First-principles data

compound & space group & system & method & remark & result \\
\hline
CrV2MoO6 & R3, no. 146 & at 300 K & r2SCAN+U & - & phonon thermal conductivity along the a axis 18 W m⁻¹ K⁻¹; b-axis lattice thermal conductivity 18 W m⁻¹ K⁻¹; κph ∥ c 21 W m⁻¹ K⁻¹ \\
UP2S7 & Fddd, no. 70 & at 300 K & r2SCAN+rVV10 & - & phonon thermal conductivity along the a axis 0.87 W m⁻¹ K⁻¹; b-axis lattice thermal conductivity 1.4 W m⁻¹ K⁻¹; κph ∥ c 2.1 W m⁻¹ K⁻¹ \\
InMoO4 & P21/c, no. 14 & at 300 K & r2SCAN+U & - & lattice thermal conductivity 5.6 W m⁻¹ K⁻¹; isotopically pure κph 5.7 W m⁻¹ K⁻¹; lattice contribution to the thermal conductivity with 100 nm grains 4.0 W m⁻¹ K⁻¹; phonon thermal diffusivity 2.1 mm²/s; isochoric volumetric heat capacity 2.63 MJ/(m³ K); heat-capacity-weighted anharmonic linewidth (% of frequency) 1.7 \\
MgInGaTe4 & I-4, no. 82 & at 300 K & r2SCAN+rVV10 & - & phonon thermal conductivity along the a axis 3.3 W m⁻¹ K⁻¹; b-axis lattice thermal conductivity 3.3 W m⁻¹ K⁻¹; κph ∥ c 3.5 W m⁻¹ K⁻¹ \\
YCuO3 & Pbcm, no. 57 & at 600 K & r2SCAN & - & phonon thermal conductivity along the a axis 4.1 W m⁻¹ K⁻¹; b-axis lattice thermal conductivity 4.1 W m⁻¹ K⁻¹; κph ∥ c 6.9 W m⁻¹ K⁻¹ \\
Li2PdP2O7 & Imma, no. 74 & at 300 K & r2SCAN & - & phonon thermal conductivity along the a axis 4.6 W m⁻¹ K⁻¹; b-axis lattice thermal conductivity 7.0 W m⁻¹ K⁻¹; κph ∥ c 3.5 W m⁻¹ K⁻¹ \\
BiCrTiO6 & P42nm & at 300 K & r2SCAN+U & - & phonon thermal conductivity along the a axis 9.6 W m⁻¹ K⁻¹; b-axis lattice thermal conductivity 9.6 W m⁻¹ K⁻¹; κph ∥ c 10 W m⁻¹ K⁻¹ \\
NaNdO2 & I41/amd & at 600 K & r2SCAN & - & phonon thermal conductivity along the a axis 2.9 W m⁻¹ K⁻¹; b-axis lattice thermal conductivity 2.9 W m⁻¹ K⁻¹; κph ∥ c 2.6 W m⁻¹ K⁻¹ \\
Al4CON2 & I-42m, no. 121 & at 300 K & r2SCAN & - & lattice thermal conductivity 89 W m⁻¹ K⁻¹; isotopically pure κph 89 W m⁻¹ K⁻¹; lattice contribution to the thermal conductivity with 100 nm grains 46 W m⁻¹ K⁻¹; phonon thermal diffusivity 37 mm²/s; isochoric volumetric heat capacity 2.42 MJ/(m³ K); heat-capacity-weighted anharmonic linewidth (% of frequency) 0.32 \\
beta-sodium disulphide & - & at 300 K & r2SCAN & - & phonon thermal conductivity along the a axis 2.2 W m⁻¹ K⁻¹; b-axis lattice thermal conductivity 2.2 W m⁻¹ K⁻¹; κph ∥ c 1.3 W m⁻¹ K⁻¹ \\
ordered AlSb0.5As0.5 & I-42d, no. 122 & at 300 K & r2SCAN+rVV10 & - & phonon thermal conductivity along the a axis 43 W m⁻¹ K⁻¹; b-axis lattice thermal conductivity 43 W m⁻¹ K⁻¹; κph ∥ c 39 W m⁻¹ K⁻¹ \\
La2P3N7 & C2/c, no. 15 & at 600 K & r2SCAN & - & phonon thermal conductivity along the a axis 8.1 W m⁻¹ K⁻¹; b-axis lattice thermal conductivity 6.9 W m⁻¹ K⁻¹; κph ∥ c 8.8 W m⁻¹ K⁻¹ \\
CoMnCrO4 & P4122, no. 91 & at 600 K & r2SCAN+U & - & phonon thermal conductivity along the a axis 7.9 W m⁻¹ K⁻¹; b-axis lattice thermal conductivity 7.9 W m⁻¹ K⁻¹; κph ∥ c 7.0 W m⁻¹ K⁻¹ \\
AlTi4N3 MAX phase & - & at 600 K & r2SCAN & metallic, and in good metals electrons carry most of the heat; by r2SCAN, their part is 16 W/(m K) at 300 K; the lattice part leaves out scattering by electrons, so may be too high & lattice thermal conductivity 15 W m⁻¹ K⁻¹; isotopically pure κph 15 W m⁻¹ K⁻¹; lattice contribution to the thermal conductivity with 100 nm grains 11 W m⁻¹ K⁻¹; phonon thermal diffusivity 4.3 mm²/s; isochoric volumetric heat capacity 3.40 MJ/(m³ K); heat-capacity-weighted anharmonic linewidth (% of frequency) 1.2 \\
Li2SrGeS4 & I-42m, no. 121 & at 300 K & r2SCAN & - & phonon thermal conductivity along the a axis 3.6 W m⁻¹ K⁻¹; b-axis lattice thermal conductivity 3.6 W m⁻¹ K⁻¹; κph ∥ c 2.8 W m⁻¹ K⁻¹ \\
Rb3Sr2UO6 & C2/m, no. 12 & at 300 K & r2SCAN+U & - & phonon thermal conductivity along the a axis 3.4 W m⁻¹ K⁻¹; b-axis lattice thermal conductivity 3.0 W m⁻¹ K⁻¹; κph ∥ c 2.6 W m⁻¹ K⁻¹ \\
SrPdVO5 & P-1, no. 2 & at 300 K & r2SCAN & - & phonon thermal conductivity along the a axis 3.5 W m⁻¹ K⁻¹; b-axis lattice thermal conductivity 3.6 W m⁻¹ K⁻¹; κph ∥ c 5.2 W m⁻¹ K⁻¹ \\
HfFeRhAl & F-43m, no. 216 & at 300 K & r2SCAN & - & lattice thermal conductivity 19 W m⁻¹ K⁻¹; isotopically pure κph 19 W m⁻¹ K⁻¹; lattice contribution to the thermal conductivity with 100 nm grains 9.0 W m⁻¹ K⁻¹; phonon thermal diffusivity 7.2 mm²/s; isochoric volumetric heat capacity 2.62 MJ/(m³ K); heat-capacity-weighted anharmonic linewidth (% of frequency) 0.46 \\
Ru2ZrSn & Fm-3m & at 600 K & r2SCAN & - & lattice thermal conductivity 14 W m⁻¹ K⁻¹; isotopically pure κph 16 W m⁻¹ K⁻¹; lattice contribution to the thermal conductivity with 100 nm grains 11 W m⁻¹ K⁻¹; phonon thermal diffusivity 5.6 mm²/s; isochoric volumetric heat capacity 2.45 MJ/(m³ K); heat-capacity-weighted anharmonic linewidth (% of frequency) 0.50 \\
Cu2Ga2Te3Se & C2 & at 300 K & r2SCAN+rVV10 & - & lattice thermal conductivity 10 W m⁻¹ K⁻¹; isotopically pure κph 10 W m⁻¹ K⁻¹; lattice contribution to the thermal conductivity with 100 nm grains 4.4 W m⁻¹ K⁻¹; phonon thermal diffusivity 6.4 mm²/s; isochoric volumetric heat capacity 1.56 MJ/(m³ K); heat-capacity-weighted anharmonic linewidth (% of frequency) 1.3 \\
Bi6TeO12 & R-3, no. 148 & at 300 K & r2SCAN+rVV10 & - & lattice thermal conductivity 2.4 W m⁻¹ K⁻¹; isotopically pure κph 2.4 W m⁻¹ K⁻¹; lattice contribution to the thermal conductivity with 100 nm grains 1.9 W m⁻¹ K⁻¹; phonon thermal diffusivity 1.1 mm²/s; isochoric volumetric heat capacity 2.26 MJ/(m³ K); heat-capacity-weighted anharmonic linewidth (% of frequency) 3.6 \\
gadolinium zirconate & C2/m, no. 12 & at 600 K & r2SCAN & - & lattice thermal conductivity 2.5 W m⁻¹ K⁻¹; isotopically pure κph 2.6 W m⁻¹ K⁻¹; lattice contribution to the thermal conductivity with 100 nm grains 2.1 W m⁻¹ K⁻¹; phonon thermal diffusivity 1.1 mm²/s; isochoric volumetric heat capacity 2.31 MJ/(m³ K); heat-capacity-weighted anharmonic linewidth (% of frequency) 7.5 \\
Ba3GeO5 & P4/ncc & at 300 K & r2SCAN & - & phonon thermal conductivity along the a axis 1.3 W m⁻¹ K⁻¹; b-axis lattice thermal conductivity 1.3 W m⁻¹ K⁻¹; κph ∥ c 1.4 W m⁻¹ K⁻¹ \\
BaGa2Se4 & Cccm & at 300 K & r2SCAN+rVV10 & - & lattice thermal conductivity 2.5 W m⁻¹ K⁻¹; isotopically pure κph 2.6 W m⁻¹ K⁻¹; lattice contribution to the thermal conductivity with 100 nm grains 1.8 W m⁻¹ K⁻¹; phonon thermal diffusivity 1.8 mm²/s; isochoric volumetric heat capacity 1.38 MJ/(m³ K); heat-capacity-weighted anharmonic linewidth (% of frequency) 1.5 \\
elpasolite-type Rb2NaAlF6 & - & at 300 K & r2SCAN & - & lattice thermal conductivity 2.9 W m⁻¹ K⁻¹; isotopically pure κph 2.9 W m⁻¹ K⁻¹; lattice contribution to the thermal conductivity with 100 nm grains 2.3 W m⁻¹ K⁻¹; phonon thermal diffusivity 1.2 mm²/s; isochoric volumetric heat capacity 2.51 MJ/(m³ K); heat-capacity-weighted anharmonic linewidth (% of frequency) 4.0 \\
CaFe2(P2O7)2 & P-1, no. 2 & at 600 K & r2SCAN+U & - & phonon thermal conductivity along the a axis 1.7 W m⁻¹ K⁻¹; b-axis lattice thermal conductivity 1.9 W m⁻¹ K⁻¹; κph ∥ c 1.5 W m⁻¹ K⁻¹ \\
lead(II) tellurite & P41, no. 76 & at 300 K & r2SCAN & - & lattice thermal conductivity 0.72 W m⁻¹ K⁻¹; isotopically pure κph 0.72 W m⁻¹ K⁻¹; lattice contribution to the thermal conductivity with 100 nm grains 0.66 W m⁻¹ K⁻¹; phonon thermal diffusivity 0.36 mm²/s; isochoric volumetric heat capacity 1.99 MJ/(m³ K); heat-capacity-weighted anharmonic linewidth (% of frequency) 6.8 \\
disilicon dinitride oxide & Cmc21, no. 36 & at 600 K & r2SCAN & - & phonon thermal conductivity along the a axis 31 W m⁻¹ K⁻¹; b-axis lattice thermal conductivity 40 W m⁻¹ K⁻¹; κph ∥ c 41 W m⁻¹ K⁻¹ \\
magnesium selenate & Pnma, no. 62 & at 300 K & r2SCAN & - & phonon thermal conductivity along the a axis 3.8 W m⁻¹ K⁻¹; b-axis lattice thermal conductivity 2.5 W m⁻¹ K⁻¹; κph ∥ c 2.8 W m⁻¹ K⁻¹ \\
YTiSbO6 & P312, no. 149 & at 300 K & r2SCAN & - & phonon thermal conductivity along the a axis 9.4 W m⁻¹ K⁻¹; b-axis lattice thermal conductivity 9.4 W m⁻¹ K⁻¹; κph ∥ c 7.4 W m⁻¹ K⁻¹ \\
CoAuS2 & R-3m & at 300 K & r2SCAN & - & phonon thermal conductivity along the a axis 36 W m⁻¹ K⁻¹; b-axis lattice thermal conductivity 36 W m⁻¹ K⁻¹; κph ∥ c 30 W m⁻¹ K⁻¹ \\
SiSeS & Cmmm & at 300 K & r2SCAN+rVV10 & - & phonon thermal conductivity along the a axis 0.96 W m⁻¹ K⁻¹; b-axis lattice thermal conductivity 0.68 W m⁻¹ K⁻¹; κph ∥ c 21 W m⁻¹ K⁻¹ \\